DFT results

Ge3C [P3m1] by GGA-PBEsol → bulk modulus 94 GPa
tetragonal Sr₂EuCaMg₂ [I4/mmm, no. 139] by HSE06 hybrid DFT (remark: not the ground state) → theoretical band gap 0.0 eV
tetragonal ScLi₂Sb [P4/mmm, no. 123] by GGA-PBEsol → lowest optical phonon at the zone centre (negative if imaginary) 114.0 cm⁻¹
tetragonal AlGaTe₅ [I4̄, no. 82] by PBEsol+D3(BJ)-ATM → volume 28 Å³/atom
α-PbO2-type calcium chloride by GGA-PBEsol → transverse speed of sound in a polycrystal 2.143 km/s, elastic Debye temperature 238.9 K
orthorhombic Cu₂SiSe₃ [Cmc2₁, no. 36] by PET-OMat-S (machine-learned potential) → shear modulus (Hill average) 28.59 GPa, Young's modulus (Hill average) 74.79 GPa, Poisson's ratio (Hill average) 0.308, longitudinal speed of sound in a polycrystal 4.497 km/s, transverse speed of sound in a polycrystal 2.368 km/s, elastic Debye temperature 284.4 K
trigonal RbZnInBr₆ [P312, no. 149] by r2SCAN meta-GGA → density 3.914 g/cm³, mean distance to the nearest neighbour 2.727 Å, lattice constant a 6.855 Å, lattice constant c 7.769 Å, mean distance from the Zn site to its 6 nearest neighbours 2.628 Å
tetragonal CaZn₂Al₂ [I4/mmm, no. 139] by GGA-PBEsol → resistivity from phonons at 300 K (in the basal plane) 7.701 μΩ cm, resistivity from phonons at 300 K (along c) 9.827 μΩ cm, electron-phonon coupling constant λ 0.304, electrons' mean free path at 300 K 14.53 nm
trigonal AgSb₂ [P3̄m1, no. 164], at the lattice parameters of CdSb₂ by GGA-PBEsol → resistivity at 300 K 25 μΩ cm
rhombohedral In₃GaAlAs₅ [R3m, no. 160] by PET-OMAD-S (machine-learned potential) → lowest optical phonon at the zone centre (negative if imaginary) 32.68 cm⁻¹, mean lattice thermal conductivity at 300 K 11.47 W/(m K), lattice thermal conductivity across the c axis at 300 K 13.13 W/(m K), mean lattice thermal conductivity at 300 K with a single isotope of each element 11.51 W/(m K)
tetragonal LiSrBi [P4/nmm, no. 129] by SCAN → theoretical smallest direct gap 0.821 eV
tetragonal SnGe₄C [I4̄m2, no. 119], under 3 GPa pressure by GGA-PBEsol → theoretical band gap 0.0 eV